Computed values

A silicon-on-indium substitution in CuAu-type In$_{0.5}$Ga$_{0.5}$As (ordered In and Ga in alternate (001) planes (the actual alloy is mostly disordered), charge +1, point group D2d) was studied in PBEsol at r2SCAN's lattice, where its average Si–As bond length (4 bonds of the defect Si, 64-site supercell, single k-point) equals 2.427 Å.